Computed values

formula; system; theory; remark; HOMO level, with the atom-side vacuum level as zero [eV]; absolute LUMO level on the vacuum scale, atom side [eV]
lone Cu atom on a substrate-free h-BN monolayer with a four-atom hole left by taking out one N and its three nearest neighbours; adatom binding site, substrate supercell of 68 atoms; HSE06+rVV10 on r2SCAN+rVV10 geometries; -; -6.58; -5.37
single Ga atom on freestanding 1H-MoSe2 monolayer with two adjacent Se column vacancies (four Se atoms missing); adatom binding site, substrate supercell of 77 atoms; r2SCAN+rVV10; -; -5.26; -4.73
single sodium adatom on suspended monolayer WS2 (1H polytype) without defects; adatom binding site, substrate supercell of 81 atoms; r2SCAN+rVV10; the spin state depends on the k-mesh; -3.22; -3.16
single Mo atom on freestanding 1H-MoS2 monolayer with one S vacancy in the top S layer; as adsorbed, incident from above, supercell with 80 atoms in the sheet; r2SCAN+rVV10; -; -5.45; -4.77
one In atom on unsupported monolayer 1H-MoS2 with a 21.8° tilt boundary of pentagon-heptagon pairs, S-S bonded; adatom binding site, substrate supercell of 120 atoms; r2SCAN+rVV10; "the cell has a second, opposite boundary; the spin state depends on the k-mesh"; -5.23; -5.16
one Zr atom on free-standing monolayer 1H-MoS2 with two neighbouring S vacancies in the upper face; where it lands from above, in a periodic sheet of 79 atoms; r2SCAN+rVV10; -; -5.53; -4.58
single platinum adatom on suspended monolayer MoSe2 (1H polytype) without defects; adatom binding site, substrate supercell of 81 atoms; r2SCAN+rVV10; -; -5.45; -3.92
one Pb atom on unsupported monolayer 1H-MoS2 with a 21.8° tilt boundary of pentagon-heptagon pairs, S-S bonded; adatom binding site, substrate supercell of 120 atoms; r2SCAN+rVV10; "the cell has a second, opposite boundary; the spin state depends on the k-mesh"; -5.09; -5.02